First-principles data

Sc₃Ni₄Ge₄ (space group Immm) (r2SCAN-optimized geometry with lattice parameters a < b < c) was studied in LAK, where its areal ballistic conductance for transport normal to the (111) plane equals 0.344 ×10¹⁵ S/m².

Within r2SCAN+SOC, B33 HfNi (r2SCAN-relaxed structure, a < c < b) is found to have an areal ballistic conductance for transport normal to the (001) plane of 0.428 ×10¹⁵ S/m², an areal ballistic conductance for transport normal to the (100) plane of 0.581 ×10¹⁵ S/m², an areal ballistic conductance for transport normal to the (010) plane of 0.497 ×10¹⁵ S/m², an areal ballistic conductance for transport normal to the (110) plane of 0.576 ×10¹⁵ S/m², an areal ballistic conductance for transport normal to the (101) plane of 0.567 ×10¹⁵ S/m² and an areal ballistic conductance for transport normal to the (011) plane of 0.446 ×10¹⁵ S/m².